Computed values

Compound; Symmetry; System; Theory; Remark; H − H(Pmn21) [meV/atom]
CdSiO3; R-3; at 2 GPa; MS2; doubtful: it includes the strain energy of another functional's geometry; -165.3